At the r2SCAN+rVV10 level, amorphous Bi40Ta12Te48 oxide (remark: a learned potential made the glass) shows a gravimetric density of 7.103 g/cm^3, a Young's modulus of 50.4 GPa, a mean coordination of the cations of 4.94, an average bond length d_avg of 2.154 Å and an energy of formation ΔE_f of -1.50 eV per atom.
At the r2SCAN+rVV10 level, a-Y0.92Si0.08OxNy (N/(N+O) = 0.12) (remark: a learned potential made the glass) shows a gravimetric density of 4.953 g/cm^3, a Young's modulus of 106 GPa, a mean coordination of the cations of 5.81, an average bond length d_avg of 2.259 Å and an energy of formation ΔE_f of -3.47 eV per atom.
At the r²SCAN level, amorphous Co61Nb20Ta19 alloy (remark: a learned potential made the glass) shows a gravimetric density of 10.95 g/cm^3, an average coordination number of 12.4, an average bond length d_avg of 2.685 Å and an energy of formation ΔE_f of 0.0403 eV per atom.
At the r2SCAN with HSE06's shift level, a-Sn0.79W0.13Ga0.08O2.09 (remark: a learned potential made the glass) shows a computed optical band gap E_g from the Tauc plot of 3.06 eV and a refractive index n at λ = 633 nm of 2.034.
At the a learned potential level, a-As18Ge28Te54 shows a specific mass of 5.211 g/cm^3, a number density of atoms of 30.55 atoms/nm³ and an average coordination number of 2.821.
According to r2SCAN with HSE06's shift, a-Hf0.62Zr0.17La0.13Y0.08OxNy (N/(N+O) = 0.25) (remark: a learned potential made the glass) has a computed optical band gap E_g from the Tauc plot of 3.59 eV and a refractive index n at λ = 633 nm of 2.287.
According to r2SCAN+rVV10, a-Se29Si9Te62 (remark: a learned potential made the glass) has a gravimetric density of 5.100 g/cm^3, a Young's modulus of 18.2 GPa, an average coordination number of 2.34, an average bond length d_avg of 2.624 Å and an energy of formation ΔE_f of -0.0116 eV per atom.
At the r2SCAN with HSE06's shift level, a-SnO2-Ga2O3-In2O3-ZnO (11.2 mol% Ga2O3, 9.5 mol% ZnO and 7.1 mol% In2O3, balance SnO2) (remark: a learned potential made the glass) shows a refractive index n at λ = 633 nm of 2.068.
At the r²SCAN level, amorphous Ge50S50 (remark: a learned potential made the glass) shows an ε_s of 19.7.
At the r²SCAN level, a-SiO2-HfO2-La2O3 (42.1 mol% HfO2 and 5.3 mol% La2O3, balance SiO2) (remark: a learned potential made the glass) shows an ε_s of 10.2.
According to r2SCAN+rVV10, amorphous Y2O3/Al2O3-doped HfO2 (12.9 mol% Y2O3 and 4.1 mol% Al2O3) (remark: a learned potential made the glass) has a gravimetric density of 8.154 g/cm^3, a Young's modulus of 126 GPa, a mean coordination of the cations of 6.23, an average bond length d_avg of 2.131 Å and an energy of formation ΔE_f of -3.73 eV per atom.
At the r2SCAN+rVV10 level, amorphous Ge13Se50Te37 (remark: a learned potential made the glass) shows a gravimetric density of 4.882 g/cm^3, a Young's modulus of 16.0 GPa, an average coordination number of 2.35, an average bond length d_avg of 2.533 Å and an energy of formation ΔE_f of -0.0151 eV per atom.
According to r2SCAN+rVV10, amorphous Si22Te28S27Se23 (remark: a learned potential made the glass) has a gravimetric density of 3.604 g/cm^3, a Young's modulus of 14.2 GPa, an average coordination number of 2.47, an average bond length d_avg of 2.346 Å and an energy of formation ΔE_f of -0.319 eV per atom.
According to r²SCAN, amorphous La39Hf33Zr28 oxynitride with 43% N (remark: a learned potential made the glass) has an ε_s of 26.1.
According to r2SCAN+rVV10, amorphous Ge64Zr21Zn9Bi6 oxide (remark: a learned potential made the glass) has a gravimetric density of 4.706 g/cm^3, a Young's modulus of 68.8 GPa, a mean coordination of the cations of 4.81, an average bond length d_avg of 1.938 Å and an energy of formation ΔE_f of -2.11 eV per atom.
At the r2SCAN with HSE06's shift level, amorphous Si80Y20 oxynitride with 45% N (remark: a learned potential made the glass) shows a computed optical band gap E_g from the Tauc plot of 4.72 eV and a refractive index n at λ = 633 nm of 1.859.